According to r²SCAN, rhombohedral BaO8P2Pd (space group #148) has a bulk over shear modulus of 1.45, a longitudinal sound speed of 5.28 km/s, a transverse sound speed of 3.17 km/s, a mean sound speed of 3.50 km/s, a Debye temperature of 448 K and a minimum lattice thermal conductivity of 1.2 W/(m K).